First-principles data

When the initial uptake of RuO4 with no inhibitor on bare CoSi2(111), ending in a Si-Co-Si trilayer versus amorphous SiO2 with 4.1 OH per nm² (precursor gas at 10 Pa) is calculated with transition-state theory on optB88-vdW//r²SCAN+rVV10 (no better than guessing on published processes) (remark: r2SCAN+rVV10 missed its lab check on sticking probabilities; first steps on ideal surfaces, not a film's selectivity; one patch of a glass that a learned potential made; the limits are for a further step that takes 1 s or no time; the slab has a lower form; this approach missed its lab check on selectivity; uptake on CoSi2(111) may be too high), the lower end of the estimated range of log10 of the CoSi2(111) versus SiO2 uptake-rate ratio at 150 °C is 10.1, the lower end of the estimated range of log10 of the CoSi2(111) versus SiO2 uptake-rate ratio at 250 °C is 9.0, the lower end of the estimated range of log10 of the CoSi2(111) versus SiO2 uptake-rate ratio at 350 °C is 8.2, the upper limit of log10 of the uptake rate on CoSi2(111) over that on SiO2 at 150 °C is 22.2, the upper limit of log10 of the uptake rate on CoSi2(111) over that on SiO2 at 250 °C is 21.1 and the upper limit of log10 of the uptake rate on CoSi2(111) over that on SiO2 at 350 °C is 20.3.